First-principles data

| Formula | Method | Remark | Result |
|---|---|---|---|
| single Pt atom on freestanding monolayer 1H-WSe2 with one W and its six coordinating Se atoms removed | HSE06+rVV10 on r²SCAN+rVV10 geometries | the same calculation in r2SCAN+rVV10 missed its lab check; the empty opening is metastable | binding energy (at its deepest site, against the free atom, positive if bound) 7.22 eV; energy relative to an adatom on the pristine sheet (at its deepest site) -4.64 eV |
| one Mo atom on free-standing monolayer 1H-WSe2 with two neighbouring empty Se columns | r²SCAN+rVV10 | this method missed its lab check | binding energy (at its deepest site, against the free atom, positive if bound) 4.64 eV; energy relative to the free atom (at the transition state for passing through) -3.42 eV; energy relative to bulk Mo (at its deepest site) 1.36 eV; energy relative to bulk Mo (at the transition state for passing through) 2.57 eV; energy relative to an adatom on the pristine sheet (at its deepest site) -3.91 eV; energy relative to an adatom on the pristine sheet (at the transition state for passing through) -2.69 eV |